Computed values

Crystal  Symmetry  System  Functional  γ_surf [J/m^2]
TbZn  Pm-3m  (110) surface, ending in TbZn over TbZn  r2SCAN meta-GGA  1.11
Ti3MoC4  R-3m  (01-18) surface, ending in Ti3MoC4 over Ti3MoC4  r2SCAN meta-GGA  1.55
Sc3AlO  Pm-3m  (110) surface, ending in half a plane of Sc over ScAlO  r2SCAN meta-GGA  1.65
monoclinic CrNbO4  C2/m, no. 12  (010) surface, CrNbO4 termination above CrNbO4  r2SCAN+U  1.12
triclinic ordered Sb2Se2.25S0.75  P-1, no. 2  (01-1) surface, 2 Se termination above 2 Se  r2SCAN+rVV10  0.27
BiPtTe  P213  (100) surface, ending in BiTe over 2 Pt  r2SCAN+rVV10  0.63
rhombohedral PdGeF6  R-3, no. 148  (01-12) surface, F termination above 2 F  r2SCAN meta-GGA  0.42
tetragonal TiNbC2  P4/mmm, no. 123  (110) surface, TiNbC2 termination above TiNbC2  r2SCAN meta-GGA  1.57
monoclinic K3BP2  C2/c, no. 15  (11-1) surface, K termination above P  r2SCAN+rVV10  0.32
antifluorite Be2C  -  (331) surface, Be termination above C  r2SCAN meta-GGA  2.11
orthorhombic LaPt  Cmcm, no. 63  (110) surface, La termination above Pt  r2SCAN meta-GGA  1.16
SrAlNbO5  C2/c  (001) surface, ending in half a plane of SrAlO over O  r2SCAN meta-GGA  1.28
weberite-type La3NbO7  Pnma, no. 62  (010) surface, La termination above 2 O  r2SCAN meta-GGA  1.42
monoclinic NaBr·2H2O  P21/c, no. 14  (010) surface, H (out of HO) termination above O (out of HO) and H  r2SCAN+rVV10  0.32
orthorhombic KAuO2  Pmmm, no. 47  (001) surface, a half layer of K termination above O  r2SCAN meta-GGA  0.49
Cu2BeSiS4  I-42m  (001) surface, ending in half a plane of Cu over 2 S  r2SCAN meta-GGA  0.69